First-principles data

formula, space group, system, theory, remark, result
amorphous Si3N4 with surface densities of 4.3 NH2 and 4.3 NH per nm², -, "reaction C2H3O2* + H2O → AcOH + OH* at a full inhibitor layer of acetic acid (bound by AcOH + NH2* → C2H3O2* + NH3; 4.3 per nm²), cell footprint 1.16 nm², gas pressure set to 10 Pa", transition-state theory on HSE06-D3(BJ)//r²SCAN+rVV10, r2SCAN+rVV10 missed its lab check on layers' densities and losses; its edge-sharing tetrahedra may be unusually reactive; one patch of a glass that a learned potential made; the loss may only thin the layer; the saddle covers only part of the step; the slab has a lower form; the top comes before the co-reactant splits, "log10 of the net rate per site in s⁻¹ at 150 °C, ignoring competing reactions -6.0; log10 of the net rate per site in s⁻¹ at 250 °C, ignoring competing reactions -4.9; log10 of the net rate per site in s⁻¹ at 350 °C, ignoring competing reactions -4.1; log10 of the net rate per site in s⁻¹ at 450 °C, ignoring competing reactions -3.6"
bare copper(111), -, "reaction AlMe3 → C3H8Al* + H* (by C-H scission; AlMe3 = trimethylaluminium), cell footprint 0.88 nm², gas pressure set to 10 Pa", transition-state theory on rev-vdW-DF2//r²SCAN+rVV10, this method missed its lab check on sticking probabilities, "activation energy for reaction out of the adsorbed state from the Arrhenius equation at 250 °C 0.92 eV; log10(k/s⁻¹) from the adsorbed state at 250 °C 3.7; log10 of the rate constant of the reverse reaction in s⁻¹ at 250 °C 6.5; base-10 logarithm of the reactive sticking coefficient, 250 °C -7.1"
Sb(NMe2)3 adsorbed on α-cristobalite SiO2(101) with 4.9 single silanols per nm², -, "non-dissociative adsorption, θ = 0.61 nm⁻²", HSE06-D3//r²SCAN+rVV10, "the same calculation in r2SCAN+rVV10 missed its lab check; at best metastable, as a reacted form is lower in r2SCAN+rVV10", adsorption energy E_ads (negative = exothermic) -1.18 eV
reaction GeHBr3(g) + e⁻ → GeHBr2⁺(g) + Br(g) + 2e⁻, -, -, B2GP-PLYP-D3(BJ)//ωB97X-D3(BJ), not checked against measurements, thermodynamic energy threshold E_thr at 0 K 11.17 eV
an extra Ag atom in amorphous SiO2, -, "charge 0, mean over cells", r²SCAN, a learned potential made the glass, Bader net charge q_B of Ag at the initial site of the migration path 0.10 e; total magnetisation at the starting point of the migration path 1 μ_B; nearest-neighbour distance of Ag in the initial state of migration 3.21 Å; distortion energy of the amorphous matrix in the initial state of migration 0.00 eV
amorphous InGaZnO4, -, "Zn atom (bonded to 4 O; 2.74 Å from the defect) at an O vacancy holding one H (charge -1; as H on metal; the missing O was bonded to 2 In and 2 Zn; nearest metals In at 2.0 Å, Zn at 2.0 Å, In at 2.5 Å, Zn at 2.8 Å and Ga at 3.6 Å)", r²SCAN, "such values missed their lab check; a learned potential made the glass; it may ionize in a larger cell; metals trap two of the electrons, and in HSE06 such forms are almost never as stable as charge +1", zinc-67 quadrupolar coupling C_Q 26.2 MHz; asymmetry η_Q of the quadrupole coupling tensor 0.81
pristine (100) surface of TiN, -, "reaction Ta(NMe2)5 → Ta(NMe2)4* + NMe2* (Ta(NMe2)5 = pentakis(dimethylamido)tantalum), cell footprint 1.16 nm², gas pressure set to 10 Pa", transition-state theory on rev-vdW-DF2//r²SCAN+rVV10, this method missed its lab check on sticking probabilities; crowded by its periodic images, "activation energy for reaction out of the adsorbed state from the Arrhenius equation at 250 °C 1.13 eV; log10(k/s⁻¹) from the adsorbed state at 250 °C 4.0; log10 of the rate constant of the reverse reaction in s⁻¹ at 250 °C 3.9; log10 of the gross forward rate per site in s⁻¹ at 250 °C, not corrected for the reverse reaction -2.7"
Zn on Sn's site in free-standing monolayer SnSe (puckered), -, -, HSE, the defect holds the carrier little better than the perfect sheet does; such values missed their lab check, (0/2−) defect level above the top of the valence band 1.63 eV; (0/2−) defect level below the bottom of the conduction band -0.03 eV; (0/-2) charge transition level relative to the vacuum level -3.14 eV
Ni2Ge (nickel germanide), P6_3/mmc, after r2SCAN structural relaxation, r²SCAN + SOC + Boltzmann transport with a constant mean free path, not checked against measurements; the lattice has imaginary phonons at 295 K in one or more functionals, "Δρ_⊥/ρ_0 (orbital, averaged over three axes, Bλ = 100 T·nm) 0.83 %; Δρ_⊥/ρ_0 (orbital, averaged over three axes, Bλ = 1000 T·nm) 25 %; ordinary (orbital) longitudinal magnetoresistance averaged over three axes at a field–mean-free-path product of 100 T nm 0.38 %; ordinary (orbital) longitudinal magnetoresistance averaged over three axes at a field–mean-free-path product of 1000 T nm 10 %"
gas-phase reaction Mo(NtBu)2(OiPr)2 → Mo(NtBu)2H(OiPr) + Me2CO, -, -, ωB97M-V//PBE0-D3(BJ), not checked against measurements, ΔH_298K for the reaction 131.9 kJ/mol; reaction Gibbs free energy at 298 K and 1 bar 73 kJ/mol; reaction Gibbs free energy at 500 K and 1 bar 31 kJ/mol; reaction Gibbs free energy at 700 K and 1 bar -11 kJ/mol
gaseous Sn(NEtMe)4, -, name: tetrakis(ethylmethylamido)tin, r²SCAN-D4//ωB97X-D3(BJ), not checked against measurements, vertical ionization energy 6.63 eV; adiabatic ionization energy (AIE) 6.62 eV; EA_adiab 0.62 eV; anion vertical detachment energy 1.65 eV
gas-phase reaction Ru(CO)4(N2) → Ru(CO)3(N2) + CO, -, -, CCSD(T)//PBE0-D3(BJ), -, BDE_298 105.0 kJ/mol
electron-induced loss of a singly charged oxygen cation from gas-phase MoOF3 leaving neutral MoF3 and 2 free electrons, -, -, ωB97M-V//ωB97X-D3(BJ), not checked against measurements, thermodynamic energy threshold E_thr at 0 K 19.59 eV
cation-codoped polar orthorhombic ZrO2 containing Sc (12.5% of cation sites) and Ta (12.5% of cation sites), -, "stress-free, Zr24Sc4Ta4O64 SQS supercell, one configuration", r²SCAN, not checked against measurements, unit-cell edge length a 5.263 Å; unit-cell parameter b 5.038 Å; cell parameter c 5.071 Å
(10-11)[1-210] symmetric tilt grain boundary in AlB2-type TiB2, -, -, PBEsol + Landauer transport, the same calculation in r2SCAN missed its lab check on pure metals' clean boundaries, "resistance–area product (RA) 1.81 fΩ m²; ⟨R⟩, average electron reflection probability 37.1 %; Landauer conductance per unit area 0.2055 ×10¹⁵ S/m²"
adsorbed SiHI3 on Si-terminated Mo5Si3(110), -, -, rev-vdW-DF2, -, "smallest bond length between I of the adsorbate and Mo of the surface 2.83 Å; r_max(I–Si), adsorbate-internal bonds 2.62 Å; length of the Si–H bond in the adsorbed state 1.50 Å"
gaseous isopropoxodimethylaluminium (AlMe2(OiPr)), -, "C atom (bonded to 3 H and Al; one of 2 alike), single molecule in vacuum", r²SCAN+rVV10, -, length of the C–H bond 1.09 Å; length of the C–Al bond 1.94 Å
the reaction SiI2* → SiI* + I* on Si-terminated NbSi2(10-12), -, -, harmonic transition-state theory on RPBE//rev-vdW-DF2, the surface itself rearranges, log10 of the forward rate coefficient in s⁻¹ at 200 °C 12.0; log10 of the forward rate coefficient in s⁻¹ at 300 °C 12.1; log10 of the forward rate coefficient in s⁻¹ at 400 °C 12.1
the reaction Ti(CH3)2Cp2* → Ti(CH2)(CH3)Cp2* + H* on Si-terminated C49-TiSi2(021) (axes a < c < b), -, -, optB88-vdW//rev-vdW-DF2, this method puts whole depositions too far uphill, reaction energy with each species adsorbed separately -0.46 eV
monoclinic HfO2, -, "O-site C (C_O), charge -1, spin 1/2, on the O site with 4 Hf at a mean 2.20 Å, about C1 symmetry, nucleus: O with 4 Hf at 2.12 to 2.29 Å, 2.68 Å from the atom with the most spin", HSE, this charge is never the stable one, isotropic ¹⁷O HFCC -18.1 MHz; ¹⁷O axial hyperfine parameter b with A∥ = a + 2b -5.29 MHz; ¹⁷O quadrupolar coupling constant C_Q -0.76 MHz; asymmetry of the EFG tensor 0.65; site spin magnetisation (Voronoi-cell integration) 0.035 electrons; l = 0 projected spin population in the atom's PAW sphere 0.002 electrons
gas-phase dissociative electron attachment e⁻ + Zr(SMe)4 → Zr(SMe)3 + SMe⁻, -, -, PBE0-D3(BJ)//ωB97X-D3(BJ), not checked against measurements, thermodynamic energy threshold E_thr at 0 K 1.93 eV
SiHCH3* → SiCH3* + H* on Co/Si-terminated CoSi2(110), -, -, rev-vdW-DF2, this method missed its lab check, energy barrier for the surface reaction from the adsorbed initial state 0.16 eV
NiSi, Pnma, "He migration by the interstitial mechanism, on the way He takes a site of Si and pushes that atom out, in the fastest direction, along [010]", r²SCAN + harmonic transition-state theory, "not checked against measurements; most of the impurity would be trapped at vacancies, so a measured diffusivity would be lower", "log₁₀[D(100 °C)/(m² s⁻¹)] -17.1; log₁₀[D(400 °C)/(m² s⁻¹)] -12.1; log₁₀[D(800 °C)/(m² s⁻¹)] -9.7; diffusion activation energy Q (from the slope of the Arrhenius plot at 400 °C) 0.85 eV; log10 D_0 (D_0 in m²/s, T = 400 °C) -5.7"
the gas-phase dissociative electron attachment e⁻ + SeHF → SeH + F⁻, -, -, B2GP-PLYP-D3(BJ)//ωB97X-D3(BJ), not checked against measurements, thermodynamic energy threshold E_thr at 0 K -0.16 eV